Within r2SCAN+U, NaPbMoF6 (space group P-31c) is found to have a Mo-projected spin moment magnitude from a calculation with spin-orbit coupling of 1.76 μ_B and a total spin moment M_spin with spin–orbit coupling (SOC) of 3.00 μB per formula unit.